| Crystal | Space group | Case | Method | Calculated widest gap near the Fermi level [eV] | Calculated gap between filled and empty levels [eV] |
|---|---|---|---|---|---|
| ordered Hf₀.₄Zr₀.₆O₂ | I4/mmm, tetragonal | N_O (site 3 of 3), 5% N | DFT (PBE) | 2.888 | 0.000 |